PBEsol gives monoclinic Ga1 In3 N6 Sc2 (space group C2/m, no. 12) an average ε<sub>∞</sub> of 9.545 and an orientationally averaged refractive index in the long-wavelength limit of 3.090.
PBE predicts that cubic BaTiO<sub>3</sub> (space group Pm-3m, no. 221) has an average ε<sub>∞</sub> of 6.713, an orientationally averaged refractive index in the long-wavelength limit of 2.591 and a signed birefringence (n<sub>ε</sub> − n<sub>ω</sub>) of 0.000. As measured, it has a refractive index of 2.4 (cubic perovskite, single crystal, paraelectric phase). As measured, BaTiO3 (P4mm) has an electronic permittivity of 5.76 (approximate, square of visible refractive index 2.4) and a size of the birefringence of 0.097 (single crystal, at 450 nm).
r²SCAN gives trigonal F6 Sn1 Tl2 (space group P-3m1, no. 164) an average ε<sub>∞</sub> of 2.726, an orientationally averaged refractive index in the long-wavelength limit of 1.651 and a signed birefringence (n<sub>ε</sub> − n<sub>ω</sub>) of -0.036.
r²SCAN gives cubic Pt1 Si1 Ti1 (space group F-43m, no. 216) (remark: doubtful) an average ε<sub>∞</sub> of 16.33 and an orientationally averaged refractive index in the long-wavelength limit of 4.042.
PBEsol predicts that orthorhombic Bi2 Li9 Sb1 (space group Immm, no. 71) (remark: doubtful) has an average ε<sub>∞</sub> of 11.61 and an orientationally averaged refractive index in the long-wavelength limit of 3.407.
r²SCAN predicts that orthorhombic ordered Hf<sub>0.5</sub>Ti<sub>0.5</sub>GeO<sub>4</sub> (space group Immm, no. 71) has an average ε<sub>∞</sub> of 4.847 and an orientationally averaged refractive index in the long-wavelength limit of 2.202.
PBE predicts that tetragonal ordered Cd<sub>0.25</sub>Mg<sub>0.5</sub>Zn<sub>0.25</sub>Se (space group P-42m, no. 111) has an average ε<sub>∞</sub> of 5.864 and an orientationally averaged refractive index in the long-wavelength limit of 2.421.
PBEsol predicts that hexagonal YH3O3 (space group P63/m) has an average ε<sub>∞</sub> of 3.447, an orientationally averaged refractive index in the long-wavelength limit of 1.857 and a signed birefringence (n<sub>ε</sub> − n<sub>ω</sub>) of 0.072.
PBEsol gives antifluorite Na2Se (space group Fm-3m) an average ε<sub>∞</sub> of 3.968, an orientationally averaged refractive index in the long-wavelength limit of 1.992 and a signed birefringence (n<sub>ε</sub> − n<sub>ω</sub>) of 0.000.
r²SCAN+D3(BJ) gives cubic Ag1 Br1 (space group F-43m, no. 216) an average ε<sub>∞</sub> of 4.046, an orientationally averaged refractive index in the long-wavelength limit of 2.012 and a signed birefringence (n<sub>ε</sub> − n<sub>ω</sub>) of 0.000. In experiments on Ag1 Br1 (Fm-3m), the electronic permittivity is 4.6 (table mostly at 300 K) and the refractive index is 2.25 (printed as n_e).
PBEsol predicts that InGa2AlP4 (space group Amm2) has an average ε<sub>∞</sub> of 10.21 and an orientationally averaged refractive index in the long-wavelength limit of 3.195.
PBEsol predicts that rhombohedral Mg3 O8 P2 (space group R-3m, no. 166) has an average ε<sub>∞</sub> of 3.028, an orientationally averaged refractive index in the long-wavelength limit of 1.740 and a signed birefringence (n<sub>ε</sub> − n<sub>ω</sub>) of -0.012. Experiment gives Mg3 O8 P2 (farringtonite, P21/c) a refractive index of 1.559 (at 589 nm, greatest principal value).